DFT results

With AM05, we obtain for Pb replacing Cr (Pb_Cr) in A15 Cr3Ge (1 out of 24) a density of states within about 0.4 eV of the Fermi level of 0.850 states/eV per atom.